Calculated properties

Q: What does HISS give for a thin (100)-oriented layer of Mg-Ru-Sn compound Mg$_{2}$Ru$_{2}$Sn (around 10 Å in thickness, indices relative to the ordered structure's axes, outermost Mg exchanged for Cd)?
A: The spin polarisation in the vicinity of the Fermi level is -27.99 % and the maximum atom-resolved spin moment is 0.684 μB.

Task: estimate the r²SCAN result for a substitutional Pt impurity at the Au site (site 4 of 4) in Au-In-Sn compound Au$_{4}$In$_{3}$Sn$_{3}$ in P3m1 (8.33% Pt substitution).
Answer: average DOS within approximately ±0.4 eV of the Fermi level 0.337 states/eV per atom

Task: estimate the r²SCAN result for a neutral Co vacancy (next to 6 Co, 7 Ga and 1 Ge) in cobalt gallium germanide Co$_{6}$Ga$_{5}$Ge in Cmmm (36 atoms/cell).
Answer: average DOS within approximately ±0.4 eV of the Fermi level 0.449 states/eV per atom, spin polarisation in the vicinity of the Fermi level 17.97 %, total spin magnetic moment of the cell 7.893 μB and maximum atom-resolved spin moment 0.835 μB

Task: estimate the HSE result for the (110) surface of Hf2MnRh in P4/mmm (8.9 Å film) (remark: doubtful: it includes the strain energy of another functional's geometry).
Answer: surface energy γ 1.79 J/m2

Q: What does r²SCAN give for Nb$_{3}$SiN in Cmcm?
A: The lattice parameter a is 3.316 Å, the length of lattice vector b is 10.40 Å and the unit-cell parameter c is 8.175 Å.

Task: estimate the GGA-PBEsol result for a neutral Al vacancy in hafnium zinc aluminum nitride Hf$_{4}$ZnAlN$_{2}$ in P$\bar{6}$m2 (pure-element reservoirs, 32-atom supercell).
Answer: E$_{f}$ 3.33 eV

Q: What does OFR2 give for a neutral interstitial Xe atom in calcium iridium silver carbide Ca$_{2}$IrAgC in P4/mmm (30 atoms/cell)?
A: The average DOS within approximately ±0.4 eV of the Fermi level is 0.334 states/eV per atom.

Q: What does PET-OMat-S (machine-learned potential) give for the Rh-Pt-Al compound Rh$_{3}$PtAl$_{4}$ in Pmmm?
A: The volume per atom is 13.8 Å^3/atom.

Q: What does HSE give for La substituting for Ti in L12 TiPt3 in Pm-3m (1 in 8) (remark: doubtful)?
A: The substitution energy E$_{sub}$ is 0.52 eV.

Q: What does r2SCAN+D3(BJ)-ATM+SOC give for a neutral Bi vacancy in Ca-Bi compound CaBi in P4/mmm (32 atoms/cell)?
A: The average DOS within approximately ±0.4 eV of the Fermi level is 0.379 states/eV per atom.

Task: estimate the GGA-PBEsol result for the Zr-Co-Ag compound Zr$_{4}$CoAg in P4/mmm.
Answer: average DOS within approximately ±0.4 eV of the Fermi level 0.806 states/eV per atom, spin polarisation in the vicinity of the Fermi level -6.87 % and maximum atom-resolved spin moment 0.621 μB

Q: What does r²SCAN give for the hafnium indium nitride Hf$_{3}$InN in Cmcm?
A: The lattice parameter a is 3.322 Å, the length of lattice vector b is 11.74 Å and the unit-cell parameter c is 9.075 Å.

Task: estimate the BEEF-vdW result for LaY$_{5}$AsP$_{5}$ in P1.
Answer: calculated electronic band gap 0.00 eV

Q: What does PBEsol+DMFT give for As substituting for P in MgCrP2O7 in C2 (25% As)?
A: The largest long-lived d-shell local moment in the paramagnetic state is 3.926 μB and the max. d-shell μ$_{inst}$ is 3.965 μB.

Task: estimate the rMS-RPBEl result for WVS₃Te in P3m1, no. 156.
Answer: average DOS within approximately ±0.4 eV of the Fermi level 0.240 states/eV per atom, spin polarisation in the vicinity of the Fermi level -38.65 % and maximum atom-resolved spin moment 0.948 μB

Task: estimate the SevenNet-l3i5+D3(BJ) (machine-learned potential) result for the V_Se⁰ defect in a sheet of ordered MoS₀.₅Se₀.₅Te (36-atom simulation cell, with respect to the elemental phases).
Answer: E$_{f}$ 2.24 eV

Task: estimate the GGA-PBEsol result for a neutral I vacancy in LiH$_{2}$SeI in Pmma (40 atoms/cell).
Answer: calculated maximum bandgap in the neighbourhood of the Fermi energy 1.432 eV and calculated gap between the highest occupied and lowest unoccupied levels 0.458 eV

Q: What does r²SCAN give for a substitutional Zn impurity at the Nb site in A15 niobium-germanium (site fraction 1/24)?
A: The average DOS within approximately ±0.4 eV of the Fermi level is 0.843 states/eV per atom.

Q: What does r²SCAN give for a freestanding sheet of zirconium vanadium tin selenide ZrV$_{2}$SnSe$_{8}$ in C2 (2-layer slab)?
A: The VBM depth below vacuum is 5.86 eV.

Task: estimate the optB88-vdW result for a substitutional Bi impurity at the Sn site in tin germanide SnGe$_{11}$ in Cm (site fraction 1/4) (remark: doubtful: it includes the strain energy of another functional's geometry).
Answer: substitution energy E$_{sub}$ 0.74 eV

Q: What does WC give for a (110) film of La3CuO6 (about 10 Å thick (on the ordered crystal's own axes), with Se for the outermost O)?
A: The VBM depth below vacuum is 5.54 eV.

Q: What does GGA-PBEsol give for 2H-silicon carbide in P6$_{3}$mc?
A: The optical absorption threshold at 10 per micron is 4.756 eV, the power reflection coefficient at 589 nm is 22.92 %, the refractive index at 589 nm is 2.837, the 589 nm extinction coefficient is 0.000, the refractive index at 193 nm is 3.932 and the 193 nm extinction coefficient is 2.785.
In experiments on it, the refractive index is 2.6686 (2H, at 500 nm).

Task: estimate the rVV10 result for neutral Sn on the Hf site (site 2 of 2) in hafnium zirconium tin selenide Hf$_{2}$ZrSnSe$_{8}$ in P2/m (pure-element reservoirs, 24-atom supercell).
Answer: E$_{f}$ 3.34 eV

Q: What does r²SCAN give for P substituting for Se (site 1 of 3) in Rb2Sb2SSe3 in P1 (1 in 12)?
A: The calculated maximum bandgap in the neighbourhood of the Fermi energy is 1.178 eV and the calculated gap between the highest occupied and lowest unoccupied levels is 0.511 eV.